uranium nitride bromide (P4/nmm) by PBEsol+SOC (remark: doubtful) → mean density of states in a window of roughly ±0.2 eV centred on E_F 1.214 states/eV per atom
Au2CrO2 (P-3m1), biaxial ε_∥ = +0.5%, (0001) plane by DFT-PBEsol (remark: doubtful) → mean density of states in a window of roughly ±0.2 eV centred on E_F 0.486 states/eV per atom
SrCaN4 (C2) by optB88-vdW → mean density of states in a window of roughly ±0.2 eV centred on E_F 0.451 states/eV per atom
ScMn5 (F-43m) by WC (remark: not the ground state) → mean density of states in a window of roughly ±0.2 eV centred on E_F 2.198 states/eV per atom, spin polarization around the Fermi energy -61.04 %, largest single-site spin moment (m_max) 3.983 Bohr magnetons
Ti4MoAl (P4/mmm) by OFR2 → mean density of states in a window of roughly ±0.2 eV centred on E_F 1.238 states/eV per atom
Zr4CSb2P (P-3m1) by LAK → mean density of states in a window of roughly ±0.2 eV centred on E_F 0.520 states/eV per atom
WZnAl2 (I-4m2), (001) in-plane biaxial strain of +2%, no out-of-plane cell relaxation by DFT-r2SCAN → mean density of states in a window of roughly ±0.2 eV centred on E_F 0.129 states/eV per atom, E_strained − E_unstrained 14.18 meV/atom, mean in-plane stress σ_∥ (positive = tensile) 7.457 GPa
TaWMoAs3 (R3), on the lattice of TaWMoP3 by DFT-PBEsol → mean density of states in a window of roughly ±0.2 eV centred on E_F 0.479 states/eV per atom
Pd7In (I4/mmm), +2% [100] uniaxial strain by v2-sregTM → mean density of states in a window of roughly ±0.2 eV centred on E_F 1.226 states/eV per atom
InRhTe2 (R-3m) by DFT-r2SCAN → mean density of states in a window of roughly ±0.2 eV centred on E_F 0.550 states/eV per atom, avg. Fermi velocity v_F 4.772 10⁵ m/s, G_VRH 6.35 GPa, Hill-averaged Young's modulus 17.98 GPa, C11 48.94 GPa, C12 26.33 GPa
Al4N3P (P3m1), pressurized to 9 GPa by OFR2 → mean density of states in a window of roughly ±0.2 eV centred on E_F 0.053 states/eV per atom
TiNi3Zn2 (P4/mmm) by DFT (LDA) → mean density of states in a window of roughly ±0.2 eV centred on E_F 0.689 states/eV per atom
Nb2MoS5Se (Cm) by DFT-r2SCAN → mean density of states in a window of roughly ±0.2 eV centred on E_F 0.292 states/eV per atom
ZrPtCoAl (F-43m) by rev-vdW-DF2 (remark: not the ground state) → mean density of states in a window of roughly ±0.2 eV centred on E_F 0.826 states/eV per atom, avg. Fermi velocity v_F 2.763 10⁵ m/s, spin polarization around the Fermi energy -20.75 %, largest single-site spin moment (m_max) 1.160 Bohr magnetons
WMoPtNi (Pmmm) by WC → mean density of states in a window of roughly ±0.2 eV centred on E_F 0.888 states/eV per atom, avg. Fermi velocity v_F 3.373 10⁵ m/s
ZrCu5Sb (P4/mmm) by r²SCAN+SOC → mean density of states in a window of roughly ±0.2 eV centred on E_F 0.585 states/eV per atom